Zn6S5Te (Cm) by DFT-PBE → minimum first-shell distance around Zn 2.326 Å, longest Zn bond length in the first coordination shell 2.606 Å
ordered Mg₀.₇₅Zn₀.₂₅O (C2/m) by DFT-PBEsol → minimum first-shell distance around Zn 2.134 Å, longest Zn bond length in the first coordination shell 2.140 Å
MgCd₃Zn₂O₆ (Cm) by DFT-PBE → minimum first-shell distance around Zn 1.976 Å, longest Zn bond length in the first coordination shell 2.035 Å
MgCdZn₂O₄ (Pm) by DFT-PBE → minimum first-shell distance around Zn 1.997 Å, longest Zn bond length in the first coordination shell 2.028 Å
Mg5ZnO6 (C2/m) by DFT-PBE → minimum first-shell distance around Zn 2.156 Å, longest Zn bond length in the first coordination shell 2.160 Å
Mg2CdZnO4 (Pm) by DFT-r2SCAN → minimum first-shell distance around Zn 1.941 Å, longest Zn bond length in the first coordination shell 1.993 Å
Cd₄Zn₂Se₃Te₃ (Cm) by DFT-PBE → minimum first-shell distance around Zn 2.473 Å, longest Zn bond length in the first coordination shell 2.681 Å
ZnSiN₂ (P2₁/c) by DFT-PBE → minimum first-shell distance around Zn 1.984 Å, longest Zn bond length in the first coordination shell 2.118 Å
ordered Hg₀.₂₅Zn₀.₇₅S (Pm) by DFT-PBEsol → minimum first-shell distance around Zn 2.291 Å, longest Zn bond length in the first coordination shell 2.358 Å
Cd₅ZnS₅Se (P2) by DFT-r2SCAN → minimum first-shell distance around Zn 2.353 Å, longest Zn bond length in the first coordination shell 2.359 Å